First-principles data

optB86b-vdW gives AbA-BcB-CbC-BcB-stacked 4-layer MoS2 (sites labeled bottom to top, uppercase for anions and lowercase for cations) (remark: not checked against measurements) a VB edge position relative to E_vac on the upper side of -5.544 eV and a conduction band edge Ec relative to the vacuum level on the upper side of -4.526 eV. r2SCAN+rVV10 predicts that a parallel bilayer of GaSe-type AlS on H-MoTe2 in AbA BccB stacking (atomic planes listed from the bottom, A/B/C for anions, layers strained to share one in-plane unit cell) (remark: not checked against measurements) has a valence band edge Ev(K) relative to the vacuum above the top surface of -5.015 eV, a layer 1 character of the valence-band maximum (bottom layer = 1) of 100 %, a layer 2 character of the valence-band maximum (bottom layer = 1) of 0.00 %, a conduction band minimum at M relative to the top vacuum level of -4.068 eV, a contribution of layer 1 from the bottom to the conduction band minimum of 3 % and a contribution of layer 2 from the bottom to the conduction band minimum of 97 %. optB86b-vdW gives a 5-layer stack of BN in Ab Ca Ab Bc Ca stacking (sites labeled bottom to top, uppercase for anions and lowercase for cations) (remark: not checked against measurements) a VB edge position relative to E_vac on the upper side of -5.624 eV and a conduction band edge Ec relative to the vacuum level on the upper side of -1.547 eV. HSE06 on r2SCAN+rVV10 geometries gives the ZrS2/Ga2Se3 heterobilayer with polar α-In2Se3-type Ga2Se3 (1×1 stacked on 1×1, lattice mismatch accommodated by straining the polar layer, polarized away from ZrS2 with its sixfold-coordinated side in contact) (remark: not checked against measurements) an E_VBM − E_vac(top) at 0.24 of the way from Γ to M of -6.411 eV, a layer 1 character of the valence-band maximum (bottom layer = 1) of 100 %, a layer 2 character of the valence-band maximum (bottom layer = 1) of 0.00 %, a conduction band minimum at M relative to the top vacuum level of -5.123 eV, a contribution of layer 1 from the bottom to the conduction band minimum of 4 % and a contribution of layer 2 from the bottom to the conduction band minimum of 96 %. rev-vdW-DF2 with spin-orbit coupling predicts that a 4-layer stack of MoSe2 in AbA CaC AbA BaB stacking (sites lettered from the bottom, anions in capitals) (remark: not checked against measurements) has an energy of the valence band top at the Gamma point measured from the vacuum level above of -5.244 eV, a layer 1 character of the valence-band maximum (bottom layer = 1) of 8 %, a layer 2 character of the valence-band maximum (bottom layer = 1) of 35 %, a layer 3 character of the valence-band maximum (bottom layer = 1) of 45 %, a layer 4 character of the valence-band maximum (bottom layer = 1) of 12 % and a conduction band edge at a fraction 0.56 of the path from Γ to K with respect to the vacuum level above the slab of -4.324 eV. LDA predicts that a 6-layer stack of WS2 in AbA BcB AbA BcB AbA BcB stacking (sites lettered from the bottom, anions in capitals) (remark: not checked against measurements) has a VB edge position relative to E_vac on the upper side of -5.299 eV and a conduction band edge Ec relative to the vacuum level on the upper side of -4.365 eV. r2SCAN+rVV10 gives a bilayer of α-In2Se3-type In2S3 (fourfold side down) on α-In2Se3-type In2S3 (fourfold side up) in AcBbA BaAcB stacking (sites labeled bottom to top, uppercase for anions and lowercase for cations) (remark: not checked against measurements; a layer's own planes slip at some shifts, so it may keep its form only by symmetry) an E_VBM − E_vac(top) at 0.25 of the way from Γ to M of -7.408 eV, a layer 1 character of the valence-band maximum (bottom layer = 1) of 50 %, a layer 2 character of the valence-band maximum (bottom layer = 1) of 50 %, a CBM at Γ vs. vacuum (top surface) of -6.003 eV, a contribution of layer 1 from the bottom to the conduction band minimum of 50 % and a contribution of layer 2 from the bottom to the conduction band minimum of 50 %. r2SCAN+rVV10 predicts that a stack of MoS2, MoS2 and WS2 (bottom to top) in AbA BcB AbA stacking (atomic planes listed from the bottom, A/B/C for anions, layers strained to share one in-plane unit cell) (remark: not checked against measurements) has an energy of the valence band top at the Gamma point measured from the vacuum level above of -5.485 eV, a layer 1 character of the valence-band maximum (bottom layer = 1) of 14 %, a layer 2 character of the valence-band maximum (bottom layer = 1) of 55 %, a layer 3 character of the valence-band maximum (bottom layer = 1) of 31 %, an energy of the conduction band bottom at K with the top-side vacuum level set to zero of -4.356 eV and a contribution of layer 1 from the bottom to the conduction band minimum of 100 %. HSE06 on r2SCAN+rVV10 geometries predicts that a monolayer of SnTe isostructural with SnS (+4% strain in the AC direction, ZZ lattice constant fixed, relaxed from a polar geometry) (remark: not checked against measurements) has a valence band maximum relative to the vacuum above (at 0.80 of the way from Γ to X) of -4.501 eV and a conduction band edge at a fraction 0.83 of the path from Γ to Y with respect to the vacuum level above the slab of -3.226 eV. r2SCAN+rVV10 gives a monolayer of SnSe isostructural with SnS (biaxial strain ε = -1%, relaxation started from a polar configuration) (remark: not checked against measurements) a valence band maximum relative to the vacuum above (at 0.78 of the way from Γ to X) of -4.536 eV and a conduction band edge at a fraction 0.80 of the path from Γ to Y with respect to the vacuum level above the slab of -3.269 eV. r2SCAN+rVV10 gives an AbA BaB-stacked van der Waals heterostructure of monolayer MoSSe (Se-Mo-S, Se side down) on monolayer WSe2 (atomic planes listed from the bottom, A/B/C for anions, layers strained to share one in-plane unit cell) (remark: not checked against measurements) an energy of the valence band top at the Gamma point measured from the vacuum level above of -6.003 eV, a layer 1 character of the valence-band maximum (bottom layer = 1) of 28 %, a layer 2 character of the valence-band maximum (bottom layer = 1) of 72 %, an energy of the conduction band bottom at K with the top-side vacuum level set to zero of -4.728 eV, a contribution of layer 1 from the bottom to the conduction band minimum of 0.00 % and a contribution of layer 2 from the bottom to the conduction band minimum of 100 %. rev-vdW-DF2 gives an AbA BaB-stacked van der Waals heterostructure of monolayer WSSe (Se-W-S, Se side down) on monolayer WSe2 (atomic planes listed from the bottom, A/B/C for anions, layers strained to share one in-plane unit cell) (remark: not checked against measurements) a VB edge position relative to E_vac on the upper side of -5.872 eV and a conduction band edge Ec relative to the vacuum level on the upper side of -4.576 eV.